DFT results

Formula; Functional; Length of the reacting Nb–N bond in the first reactant [angstrom]; MBO of the reacting Nb–N bond in reactant 1; q(Nb) (Hirshfeld, reactant 1) [e]; R_B–H (reacting bond in reactant 2) [angstrom]; B-H Mayer BO (reacting bond, reactant 2); B Hirshfeld charge (reactant 2) [e]
the gas-phase ligand exchange Nb((CH3)3CN)(N(CH3)2)3 + BH3 → NbH((CH3)3CN)(N(CH3)2)2 + BH2N(CH3)2; ωB97X-D3(BJ); 2.00; 0.85; 0.78; 1.20; 0.98; 0.18